Ca4BiSe2I in I4/mmm by r2SCAN meta-GGA -> static permittivity 16.5
Ga3AlBP5 in R3m by DFT (PBEsol) -> lowest optical phonon at the zone centre (negative if imaginary) 60.22 cm⁻¹
Sc2SnC in R-3m by r2SCAN meta-GGA -> density of states within about 0.2 eV of the Fermi level 0.344 states/eV per atom, mean Fermi velocity 5.503 10⁵ m/s, Drude plasma energy (mean over directions) 4.764 eV, resistivity times mean free path, ρλ (mean over directions) 17.78 10⁻¹⁶ Ω m², resistivity times mean free path, ρλ (in the basal plane) 13.49 10⁻¹⁶ Ω m²
Ag2ZnIn2Se4S in Cm by PET-OMat-S (machine-learned potential) (remark: without LO-TO splitting) -> top optical phonon 305 cm-1